{"formula": "CaLa2Zn9", "sg": "R-3m, no. 166", "xc": "DFT-r2SCAN", "L* (CIELAB colour)": 84, "color coordinate a*": 0.00, "CIE 1976 b* coordinate": -1, "chroma (C*ab)": 1}
{"formula": "Ba2InIrO6", "sg": "Fm-3m, no. 225", "xc": "DFT-r2SCAN", "L* (CIELAB colour)": 52, "color coordinate a*": 4, "CIE 1976 b* coordinate": 0.00, "chroma (C*ab)": 4}
{"formula": "Ca5Mg2In", "sg": "Pbam, no. 55", "xc": "DFT-r2SCAN", "L* (CIELAB colour)": 85, "color coordinate a*": -2, "CIE 1976 b* coordinate": 7, "chroma (C*ab)": 7}
{"formula": "Li6CdTl5", "sg": "Immm, no. 71", "xc": "DFT-r2SCAN", "L* (CIELAB colour)": 95, "color coordinate a*": 2, "CIE 1976 b* coordinate": 2, "chroma (C*ab)": 3}
{"formula": "BaPtAuZn2", "sg": "I4mm", "xc": "DFT-r2SCAN", "L* (CIELAB colour)": 80, "color coordinate a*": 4, "CIE 1976 b* coordinate": 7, "chroma (C*ab)": 9}
{"formula": "Nb6VW2", "sg": "C2/m, no. 12", "xc": "DFT-r2SCAN", "L* (CIELAB colour)": 81, "color coordinate a*": 1, "CIE 1976 b* coordinate": 1, "chroma (C*ab)": 1}
{"formula": "Gd6FeBi2", "sg": "P-62m, no. 189", "xc": "r2SCAN+rVV10", "L* (CIELAB colour)": 70, "color coordinate a*": 3, "CIE 1976 b* coordinate": -1, "chroma (C*ab)": 3}
{"formula": "AgAu5Zn2", "sg": "Pbam, no. 55", "xc": "DFT-r2SCAN", "L* (CIELAB colour)": 83, "color coordinate a*": 11, "CIE 1976 b* coordinate": 12, "chroma (C*ab)": 17}
{"formula": "YNi4Zn", "sg": "F-43m", "xc": "DFT-r2SCAN", "L* (CIELAB colour)": 83, "color coordinate a*": 0.00, "CIE 1976 b* coordinate": 15, "chroma (C*ab)": 15}
{"formula": "CaNi4Si2", "sg": "P42/mnm, no. 136", "xc": "DFT-r2SCAN", "L* (CIELAB colour)": 81, "color coordinate a*": 0.00, "CIE 1976 b* coordinate": 6, "chroma (C*ab)": 6}
{"formula": "W2Al5", "sg": "P4/mbm, no. 127", "xc": "DFT-r2SCAN", "L* (CIELAB colour)": 78, "color coordinate a*": 0.00, "CIE 1976 b* coordinate": 6, "chroma (C*ab)": 6}
{"formula": "Ca3AgSn3Bi2", "sg": "P-62m, no. 189", "xc": "r2SCAN+rVV10", "L* (CIELAB colour)": 75, "color coordinate a*": 1, "CIE 1976 b* coordinate": -8, "chroma (C*ab)": 8}
{"formula": "Nb4Zn", "sg": "C2/m, no. 12", "xc": "DFT-r2SCAN", "L* (CIELAB colour)": 83, "color coordinate a*": -1, "CIE 1976 b* coordinate": 5, "chroma (C*ab)": 5}
{"formula": "La2IrPd3Si4", "sg": "P-4m2, no. 115", "xc": "DFT-r2SCAN", "L* (CIELAB colour)": 74, "color coordinate a*": 3, "CIE 1976 b* coordinate": 1, "chroma (C*ab)": 3}
{"formula": "SrAu3Ge", "sg": "P4/nmm", "xc": "DFT-r2SCAN", "L* (CIELAB colour)": 82, "color coordinate a*": -2, "CIE 1976 b* coordinate": 7, "chroma (C*ab)": 7}
{"formula": "Ni5Zn2B2", "sg": "Cmce", "xc": "DFT-r2SCAN", "L* (CIELAB colour)": 79, "color coordinate a*": 0.00, "CIE 1976 b* coordinate": 3, "chroma (C*ab)": 3}
{"formula": "BaSn", "sg": "I41/amd, no. 141", "xc": "DFT-r2SCAN", "L* (CIELAB colour)": 71, "color coordinate a*": 4, "CIE 1976 b* coordinate": -7, "chroma (C*ab)": 8}
{"formula": "TaMoCo4", "sg": "F-43m, no. 216", "xc": "DFT-r2SCAN", "L* (CIELAB colour)": 81, "color coordinate a*": 1, "CIE 1976 b* coordinate": 1, "chroma (C*ab)": 1}
{"formula": "NbVRh6", "sg": "P4/mmm", "xc": "DFT-r2SCAN", "L* (CIELAB colour)": 87, "color coordinate a*": -2, "CIE 1976 b* coordinate": 1, "chroma (C*ab)": 2}
{"formula": "Sc3Mg2Cu2", "sg": "Cmmm, no. 65", "xc": "DFT-r2SCAN", "L* (CIELAB colour)": 80, "color coordinate a*": 0.00, "CIE 1976 b* coordinate": 4, "chroma (C*ab)": 4}
{"formula": "Dy3PbC", "sg": "Pm-3m, no. 221", "xc": "DFT-r2SCAN", "L* (CIELAB colour)": 74, "color coordinate a*": 0.00, "CIE 1976 b* coordinate": 9, "chroma (C*ab)": 9}
{"formula": "BaNbS4", "sg": "C2/c, no. 15", "xc": "r2SCAN+rVV10", "L* (CIELAB colour)": 56, "color coordinate a*": 3, "CIE 1976 b* coordinate": -2, "chroma (C*ab)": 3}
{"formula": "Pd8AuSb2", "sg": "C2/m, no. 12", "xc": "DFT-r2SCAN", "L* (CIELAB colour)": 80, "color coordinate a*": 1, "CIE 1976 b* coordinate": 3, "chroma (C*ab)": 3}
{"formula": "TaNb2B6", "sg": "P6/mmm, no. 191", "xc": "DFT-r2SCAN", "L* (CIELAB colour)": 87, "color coordinate a*": -3, "CIE 1976 b* coordinate": 4, "chroma (C*ab)": 6}
{"formula": "Hf6CoSb2", "sg": "P-62m", "xc": "DFT-r2SCAN", "L* (CIELAB colour)": 76, "color coordinate a*": -1, "CIE 1976 b* coordinate": 2, "chroma (C*ab)": 2}
{"formula": "AgAu3Zn4", "sg": "R-3m", "xc": "DFT-r2SCAN", "L* (CIELAB colour)": 84, "color coordinate a*": 4, "CIE 1976 b* coordinate": 2, "chroma (C*ab)": 4}
{"formula": "MgPt6In", "sg": "P4/mmm, no. 123", "xc": "DFT-r2SCAN", "L* (CIELAB colour)": 85, "color coordinate a*": -7, "CIE 1976 b* coordinate": 3, "chroma (C*ab)": 8}
{"formula": "ZnInAl", "sg": "Pm, no. 6", "xc": "DFT-r2SCAN", "L* (CIELAB colour)": 91, "color coordinate a*": 0.00, "CIE 1976 b* coordinate": -1, "chroma (C*ab)": 1}
{"formula": "BaAg3Sb2", "sg": "C2/m, no. 12", "xc": "r2SCAN+rVV10", "L* (CIELAB colour)": 73, "color coordinate a*": -1, "CIE 1976 b* coordinate": -2, "chroma (C*ab)": 3}
{"formula": "ScAgAl", "sg": "P-62m", "xc": "DFT-r2SCAN", "L* (CIELAB colour)": 80, "color coordinate a*": -2, "CIE 1976 b* coordinate": 7, "chroma (C*ab)": 7}
{"formula": "Ba2Ag3ZnIn4", "sg": "P-4m2, no. 115", "xc": "DFT-r2SCAN", "L* (CIELAB colour)": 85, "color coordinate a*": -1, "CIE 1976 b* coordinate": 15, "chroma (C*ab)": 15}
{"formula": "LaAuSe", "sg": "P4/nmm", "xc": "r2SCAN+rVV10", "L* (CIELAB colour)": 60, "color coordinate a*": 4, "CIE 1976 b* coordinate": -5, "chroma (C*ab)": 6}